r2SCAN+rVV10 gives the band of the Si-O stretch of OH bonded to Si (mixed with the bend of OH bonded to Si; motion of the slab's own bonds; 5 modes per cell) at the reacting site after the step Hf-O-H* + AlMe3 → Hf-O-AlMe2* + CH4 (earlier: HfCl4 binds at O-H and loses Cl as HCl, then H2O replaces the grafted group's Cl with OH, releasing HCl (three times)) on low-cristobalite SiO2(101) (single-silanol coverage: 4.9 nm⁻²) (1.6 nm² cell) (remark: not checked against measurements; the product may have lower forms) an IR intensity per cell with the field normal to the surface of 200 km/mol.